Computed values

| crystal | system | method | remark | result |
|---|---|---|---|---|
| TiN(111) with a mixed O/OH termination (O:OH = 2:1) filling all sites of the next N layer | C atom (in C4HF5, which has no bond to the surface; bonded to 2 C and F) of reacted hexafluorobutadiene (split into C4HF5 (with H from the slab, with no bond to the surface) and HF (with H from the slab, with no bond to the surface)), coverage 1.08 per nm² | r²SCAN ΔSCF on r²SCAN+rVV10 geometries | its lab check passed, but had no case like this; an idealized termination; other products may be lower; a charge-transfer final state, so the main line may lie higher | C 1s core-electron binding energy (CEBE) from EF on a scale anchored to one measured line 287.36 eV |
| (0001) face of ruthenium with 25% of its hcp hollows filled by oxygen in a 2×2 superstructure | C atom (bonded to 2 F and C, and to O of the surface) of intact adsorbed hexafluorobutadiene, coverage 0.99 per nm² | r²SCAN ΔSCF on r²SCAN+rVV10 geometries | its lab check passed, but had no case like this; at best metastable, as a reacted form is lower; a bond of the surface opens | C 1s core-electron binding energy (CEBE) from EF on a scale anchored to one measured line 289.94 eV |
| gaseous pyridine | C atom (bonded to H and 2 C; the lower in binding energy of 2 such; one of 2 alike), isolated molecule | RPBE ΔSCF on r²SCAN+rVV10 geometries | - | C 1s XPS binding energy on the vacuum scale with single-line experimental calibration 290.62 eV; ΔEB(C 1s) relative to C bound to 4 H in CH4(g) -0.22 eV |
| amorphous InGaZnO4 with a surface OH density of 6.9 nm⁻² | C atom (in C4H10Al; bonded to 3 H and C; C-C 1.54 Å) of reacted AlEt3 (split into C4H10Al (on O) and C2H5 (on Ga)), coverage 0.86 per nm² | HSE06 ΔSCF on r²SCAN+rVV10 geometries | its lab check passed, but had no case like this; one small patch, and a learned potential made the glass; the surface is metastable, as it has a lower form; other products may be lower | carbon 1s ionisation energy referred to the adsorbate-free surface's vacuum level after calibration against a single measured line 289.96 eV |
| clean CoSi2(111) with the surface stacking sequence Si/Co/Si | C atom (in CH3; bonded to 3 H, and to Si of the surface) of reacted ZnMe2 (split into CH3Zn (on Co) and CH3 (on Si)), coverage 0.91 per nm² | RPBE ΔSCF on r²SCAN+rVV10 geometries | its lab check passed, but had no case like this; other products may be lower | C 1s core-electron binding energy (CEBE) from EF on a scale anchored to one measured line 283.27 eV |
| Mo(110) (clean surface) | C atom (in C2H5; bonded to 2 H and C, and to 3 Mo of the surface) of reacted EtI (split into C2H5 (on Mo) and I (on Mo)), coverage 0.89 per nm² | r²SCAN ΔSCF on r²SCAN+rVV10 geometries | its lab check passed, but had no case like this; other products may be lower | C 1s core-electron binding energy (CEBE) from EF on a scale anchored to one measured line 284.67 eV |
| dried a-SiO2 slab with a free OH coverage of 1.4 nm⁻² and strained Si exposed at the surface | C atom (bonded to H and 2 N; C-N 1.31 to 1.37 Å) of intact adsorbed 1,2,4-triazole, coverage 0.69 per nm² | r²SCAN ΔSCF on r²SCAN+rVV10 geometries | its lab check passed, but had no case like this; one small patch, and a learned potential made the glass; the surface is metastable, as it has a lower form | carbon 1s ionisation energy referred to the adsorbate-free surface's vacuum level after calibration against a single measured line 293.75 eV |
| hydroxylated α-Al2O3(0001) surface with 15.3 bridging OH groups per nm² | C atom (in C2H6AlO; bonded to 2 H, C and Al) of the adsorbed product of the step O-AlEt2* + H2O → O-AlEt(OH)* + C2H6 (earlier: AlEt3 monomer binds at O-H and loses Et as C2H6), coverage 0.73 per nm² | HSE06 ΔSCF on r²SCAN+rVV10 geometries | its lab check passed, but had no case like this; the product may have lower forms | carbon 1s ionisation energy referred to the adsorbate-free surface's vacuum level after calibration against a single measured line 287.91 eV |
| hydroxylated monoclinic HfO2(-111) surface (2.3 terminal OH/nm², 2.3 bridging OH/nm²) | C atom (bonded to 3 H and C; one of 2 alike) of intact adsorbed Hf(MeCp)2Me(OMe), coverage 0.76 per nm² | HSE06 ΔSCF on r²SCAN+rVV10 geometries | its lab check passed, but had no case like this | carbon 1s ionisation energy referred to the adsorbate-free surface's vacuum level after calibration against a single measured line 289.83 eV |
| Ir(111) (clean surface) | C atom (bonded to O and 2 C, and to Ir of the surface; C-O 1.40 Å, C-C 1.49 to 1.51 Å, C-surface Ir 2.18 Å) of intact adsorbed acetylacetone (enol), coverage 0.98 per nm² | r²SCAN ΔSCF on r²SCAN+rVV10 geometries | its lab check passed, but had no case like this | C 1s core-electron binding energy (CEBE) from EF on a scale anchored to one measured line 285.11 eV |
| Al(111) (clean surface) | C atom (in CH3; bonded to 3 H, and to Al of the surface) of reacted GaMe3 (split into C2H6Ga (on Al) and CH3 (on Al)), coverage 0.91 per nm² | r²SCAN ΔSCF on r²SCAN+rVV10 geometries | its lab check passed, but had no case like this; other products may be lower | C 1s core-electron binding energy (CEBE) from EF on a scale anchored to one measured line 283.05 eV |
| W(110) (clean surface) | C atom (in CO; bonded to O, and to 3 W of the surface) of reacted tricarbonyl(2,3-dimethylbutadiene)ruthenium (split into C8H10O2Ru (on W) and CO (on W)), coverage 0.88 per nm² | r²SCAN ΔSCF on r²SCAN+rVV10 geometries | its lab check passed, but had no case like this; other products may be lower | C 1s core-electron binding energy (CEBE) from EF on a scale anchored to one measured line 285.26 eV |
| Rh(111) (clean surface) | C atom (bonded to 2 H and 2 C; C-C 1.51 to 1.52 Å) of intact adsorbed BuSH, coverage 1.01 per nm² | PBEsol ΔSCF on r²SCAN+rVV10 geometries | its lab check passed, but had no case like this; at best metastable, as a reacted form is lower | C 1s core-electron binding energy (CEBE) from EF on a scale anchored to one measured line 284.66 eV |
| gaseous (tert-butylimido)tris(dimethylamido)tantalum (Ta(NtBu)(NMe2)3) | C atom (bonded to 3 H and N; one of 6 alike), isolated molecule | HSE06 ΔSCF on r²SCAN+rVV10 geometries | its lab check passed, but lacked some of these elements | C 1s XPS binding energy on the vacuum scale with single-line experimental calibration 290.82 eV; ΔEB(C 1s) relative to C bound to 4 H in CH4(g) -0.02 eV |
| clean (001) face of TiSi2 in the C54 structure | C atom (bonded to 2 H, C and Zn, and to Ti of the surface; one of 2 alike) of intact adsorbed ZnEt2, coverage 0.64 per nm² | RPBE ΔSCF on r²SCAN+rVV10 geometries | its lab check passed, but had no case like this; the thin slab distorts; the surface is metastable, as it has a lower form | C 1s core-electron binding energy (CEBE) from EF on a scale anchored to one measured line 284.09 eV |
| hydroxylated (111)-oriented MgO slab with 13.1 bridged OH groups per nm² | C atom (in CH3O3S; bonded to 3 H and S) of the adsorbed product of the step OH* + MeSO3H → O3SMe* + H2O, coverage 1.09 per nm² | HSE06 ΔSCF on r²SCAN+rVV10 geometries | its lab check passed, but had no case like this; the product may have lower forms | carbon 1s ionisation energy referred to the adsorbate-free surface's vacuum level after calibration against a single measured line 289.12 eV |
| clean monoclinic ZrO2(-111) surface | C atom (in C5HF6O2; bonded to O and 2 C; one of 2 alike) of reacted hexafluoroacetylacetone (enol) (split into C5HF6O2 (on Zr) and H (on O)), coverage 0.75 per nm² | r²SCAN ΔSCF on r²SCAN+rVV10 geometries | its lab check passed, but had no case like this; other products may be lower; less sure, as electrons probably drifted into a level that the hole pulls down | carbon 1s ionisation energy referred to the adsorbate-free surface's vacuum level after calibration against a single measured line 292.93 eV |
| Cu(111) (clean surface) | C atom (bonded to 3 H and C) of intact adsorbed BuOH, coverage 1.14 per nm² | RPBE ΔSCF on r²SCAN+rVV10 geometries | its lab check passed, but had no case like this; the hole is probably overscreened in this small cell | C 1s core-electron binding energy (CEBE) from EF on a scale anchored to one measured line 284.71 eV |
| Si(100)-(2×1), with one F on each dimer atom | C atom (in C5H5N; bonded to H, N and C, and to Si of the surface) of reacted pyridine (inserted into a surface Si-Si bond), coverage 0.85 per nm² | HSE06 ΔSCF on r²SCAN+rVV10 geometries | other products may be lower | carbon 1s ionisation energy referred to the adsorbate-free surface's vacuum level after calibration against a single measured line 291.36 eV |
| gaseous butylamine (BuNH2) | C atom (bonded to 2 H and 2 C; C-C 1.52 to 1.53 Å), isolated molecule | PBEsol ΔSCF on r²SCAN+rVV10 geometries | - | C 1s XPS binding energy on the vacuum scale with single-line experimental calibration 290.46 eV; ΔEB(C 1s) relative to C bound to 4 H in CH4(g) -0.38 eV |
| gaseous 1-ethylcyclopentadiene (EtCpH) | C atom (bonded to 3 C), isolated molecule | RPBE ΔSCF on r²SCAN+rVV10 geometries | - | C 1s XPS binding energy on the vacuum scale with single-line experimental calibration 289.85 eV; ΔEB(C 1s) relative to C bound to 4 H in CH4(g) -0.99 eV |
| amorphous Si3N4 bearing 4.3 NH2 groups and 4.3 NH groups per square nanometer | C atom (in C2H4O; bonded to H, O and C, and to N of the surface) of reacted MeCHO (inserted into a surface Si-N bond), coverage 0.86 per nm² | PBEsol ΔSCF on r²SCAN+rVV10 geometries | its lab check passed, but had no case like this; one small patch, and a learned potential made the glass; the surface is metastable, as it has a lower form; other products may be lower | carbon 1s ionisation energy referred to the adsorbate-free surface's vacuum level after calibration against a single measured line 291.06 eV |
| a-HfO2/a-InGa3Zn2O8 stack | added C atom (bonded to 1 H at 1.10 Å, 2 O at 1.39 to 1.42 Å and 1 Ga at 2.04 Å; 0.9 Å into the amorphous InGa3Zn2O8 from the interface) at C on O's site with added H (charge +3; 0.7 Å into the amorphous InGa3Zn2O8 from the interface) in a stack | r²SCAN ΔSCF on HSE06 geometries | atoms' shifts narrowly missed their lab check; one small model of the interface; includes a wider rearrangement of the stack; atoms move off their sites; a lower structure may be missing | C 1s binding energy relative to the valence band maximum of amorphous InGa3Zn2O8, calibrated to one measured peak 285.08 eV |
| gaseous tetrakis(dimethylamino)silane (Si(NMe2)4) | C atom (bonded to 3 H and N; one of 8 alike), isolated molecule | r²SCAN ΔSCF on r²SCAN+rVV10 geometries | - | C 1s XPS binding energy on the vacuum scale with single-line experimental calibration 290.99 eV; ΔEB(C 1s) relative to C bound to 4 H in CH4(g) 0.15 eV; ΔBE_initial(C 1s) vs. C bonded to 4 H in CH4(g) 0.93 eV; screening contribution to the C 1s binding energy shift with respect to C bound to 4 H atoms in gaseous CH4 -0.78 eV |
| gaseous ethylamine (EtNH2) | C atom (bonded to 2 H, N and C), isolated molecule | r²SCAN ΔSCF on r²SCAN+rVV10 geometries | - | C 1s XPS binding energy on the vacuum scale with single-line experimental calibration 291.52 eV; ΔEB(C 1s) relative to C bound to 4 H in CH4(g) 0.67 eV; ΔBE_initial(C 1s) vs. C bonded to 4 H in CH4(g) 1.15 eV; screening contribution to the C 1s binding energy shift with respect to C bound to 4 H atoms in gaseous CH4 -0.48 eV |
| gaseous 2,4-dimethyl-1,3-pentadiene (Hdmpd) | C atom (bonded to H and 2 C), isolated molecule | r²SCAN ΔSCF on r²SCAN+rVV10 geometries | - | C 1s XPS binding energy on the vacuum scale with single-line experimental calibration 289.78 eV; ΔEB(C 1s) relative to C bound to 4 H in CH4(g) -1.06 eV; ΔBE_initial(C 1s) vs. C bonded to 4 H in CH4(g) 0.32 eV; screening contribution to the C 1s binding energy shift with respect to C bound to 4 H atoms in gaseous CH4 -1.38 eV |
| bare NiAl(110) | C atom (bonded to N and 2 C; 3.2 Å above the adsorbate-free surface's top heavy atom) of intact adsorbed benzotriazole, coverage 1.08 per nm² | PBEsol ΔSCF on r²SCAN+rVV10 geometries | its lab check passed, but had no case like this | C 1s core-electron binding energy (CEBE) from EF on a scale anchored to one measured line 286.02 eV |
| gaseous diethyltellurium (TeEt2) | C atom (bonded to 2 H, C and Te; one of 2 alike), isolated molecule | PBEsol ΔSCF on r²SCAN+rVV10 geometries | its lab check passed, but lacked some of these elements | C 1s XPS binding energy on the vacuum scale with single-line experimental calibration 290.59 eV; ΔEB(C 1s) relative to C bound to 4 H in CH4(g) -0.25 eV |
| bare (10-10) face of AlN | C atom (in C3H7O; bonded to H, O and 2 C) of reacted iPrOH (split into C3H7O (on Al) and H (on N)), coverage 1.08 per nm² | r²SCAN ΔSCF on r²SCAN+rVV10 geometries | its lab check passed, but had no case like this; other products may be lower | carbon 1s ionisation energy referred to the adsorbate-free surface's vacuum level after calibration against a single measured line 290.91 eV |